Calculated properties

crystal & functional & remark & energy change on moving from the terrace to the foot of the step [eV] \\
\hline
single Cu adatom at a close-packed step on vicinal Pd(100) & r2SCAN+rVV10 & the slab's magnetism may be an artefact & -0.333 \\
single Bi adatom at a close-packed step on vicinal V(110) & GGA-PBEsol & the adatom is metastable, as it's lower once it enters or rearranges the surface & -0.758 \\
single Ni adatom at a close-packed step on vicinal Al(100) & RPBE & the adatom is metastable, as it's lower once it enters or rearranges the surface & -0.069 \\
one Zn adatom at the A step of Cu(111), the step with a square microfacet & GGA-PBEsol & - & -0.554 \\
one Mn adatom at the A step of Os(0001), the step with a square microfacet & RPBE & - & -0.980 \\
one Zn adatom at the A step of Re(0001), the step with a square microfacet & RPBE & - & -0.549 \\
a single Al adatom at a close-packed step of W(110) & r2SCAN+rVV10 & the slab's magnetism may be an artefact & -0.767 \\
a single Nb adatom at a close-packed step of Ir(100) & RPBE & - & -0.269 \\